First-principles data

Task: estimate the LAK on r2SCAN geometries result for an O atom (bonded to 2 Ga and 1 Zn at 1.83 to 1.90 Å) in a-InGaZnO4 at a low density of 4.75 g/cm³ (defect-free, quenched sample 8) (remark: such values missed their lab check; a learned potential made the glass; the sign means little, as η is near 1).
Answer: NQCC C_Q for ¹⁷O -4.94 MHz